A surface Ni atom (bonded to 4 Si, and to Cl of the adsorbate; 0.2 Å above the adsorbate-free surface's top heavy atom; one of 2 alike) beside intact adsorbed SiCl4 on clean NiSi(010) (Pnma setting, b the shortest axis) (surface concentration Γ = 0.89 nm⁻²) was studied in r2SCAN+rVV10 (remark: the thin slab distorts; the surface is metastable, as it has a lower form; at best metastable, as a reacted form is lower), where its shortest Ni–Si bond equals 2.25 Å, its longest Ni-Si bond distance equals 2.37 Å and its substrate–adsorbate bond distance d(Ni–Cl) equals 2.34 Å.